MgTiPt14 (P4/mmm) | r²SCAN | unscreened plasma energy of free electrons: 4.58 eV | least unscreened plasma energy over polarisations: 4.04 eV | plasmonic quality −ε1/ε2 at 633 nm: 0.51 | sunlight absorbed by an opaque piece: 27 % | daylight through a 10 nm film: 13 % | width of hyperbolic range: 0.00 eV
K2Mn(PO4)2 (P-3) | r²SCAN+U shifted to the HSE06 gap | refractive index at long wavelengths: 1.79 | electronic permittivity: 3.19 | refractive index at 589 nm: 1.85 | birefringence at long wavelengths: 0.006 | birefringence at 589 nm: 0.007 | Abbe number: 14
rubidium barium plutonium oxide Rb2BaPuO5 (Immm, orthorhombic) | r²SCAN shifted to the HSE06 gap | onset of direct absorption at 1 per μm: 2.98 eV | calculated onset above band gap: 0.26 eV | onset of direct absorption at 10 per μm: 4.28 eV | direct absorption at 589 nm: 0.00 per μm | efficiency of an ideal solar cell 0.5 μm thick by direct absorption: 0.9 %
K2B2Se7 (C2/c, monoclinic) | r²SCAN+rVV10 | electron density of states mass: 2.1 m_e | effective density of conduction states at 300 K: 7.4e+19 per cm³ | distance to the next conduction band: 0.12 eV | hole mass: 1.7 m_e | hole density of states mass: 2.0 m_e | effective density of valence states at 300 K: 7.2e+19 per cm³
K7SrY2B15O30 (R32, rhombohedral) | r²SCAN | electrons per atom (filled shells, K 3p): 6.0 | band centre from the valence band top (filled shells, K 3p): -11.30 eV | electrons per atom (filled shells, Y 4d): 1.1 | band centre from the valence band top (filled shells, Y 4d): -2.52 eV | electrons per atom (filled shells, B 2p): 1.1 | band centre from the valence band top (filled shells, B 2p): -4.48 eV
intermetallic NiCu3 (R-3m, rhombohedral) | r²SCAN | magnetic moment: 0.0 μB/atom
intermetallic ReMnIr6 (P4/mmm, tetragonal) | r²SCAN | states at Fermi level with spin-orbit coupling: 0.63 per eV per atom
Zn5TeSe4 (R3m) | r²SCAN shifted to the HSE06 gap with spin–orbit coupling | calculated onset above band gap: 1.04 eV | onset of direct absorption at 10 per μm: 3.47 eV | direct absorption at 589 nm: 0.72 per μm | efficiency of an ideal solar cell 0.5 μm thick by direct absorption: 15.7 %
MgGa9Al2 (P4/mmm) | r²SCAN | states at the Fermi level: 0.37 per eV per atom
intermetallic Sc4RhPt5 (C2/m, monoclinic) | r²SCAN | permittivity at 633 nm (ε1): -0.99 | permittivity at 633 nm (ε2): 19
sodium yttrium iridium oxide Na2YIrO6 (P21/c, monoclinic) | r²SCAN | mean Bader charge (Na): 0.89 e | mean Bader charge (Y): 2.24 e | mean Bader charge (Ir): 2.50 e | mean Bader charge (O): -1.08 e
NbCoIr (P63/mmc) | r²SCAN | absorption of a small sphere in water (400 to 700 nm): 6.7 μm²/μm³ | absorption of a small sphere in water (700 to 1350 nm): 2.8 μm²/μm³
calcium bismuth tantalate (Cmc21, orthorhombic) | r²SCAN | electron density of states mass: 1.5 m_e | effective density of conduction states at 300 K: 4.7e+19 per cm³ | distance to the next conduction band: 0.03 eV | hole mass: 5.2 m_e | hole density of states mass: 11 m_e | effective density of valence states at 300 K: 9.2e+20 per cm³
potassium silver gold hydride K2AgAuH6 (I4/mmm, tetragonal) | r²SCAN with spin–orbit coupling | valence spin splitting: 0.00 meV | valence spin splitting coefficient α: 0.00 eV Å | conduction spin splitting: 0.00 meV | conduction spin splitting coefficient α: 0.00 eV Å
Ti2Nb4C3As3 (C2/c, monoclinic) | r²SCAN | formation energy: -0.9 eV/atom
MgCo5MnO12 (P1) | r²SCAN+U+rVV10 | hole mass (at 16° from b): 2.1 m_e | hole mass (at 14° from a): 2.7 m_e